First-principles data

Crystal & Method & Volume [Å³/atom] \\
\hline
cubic TaThN$_{3}$ & r2SCAN+rVV10 & 13.2 \\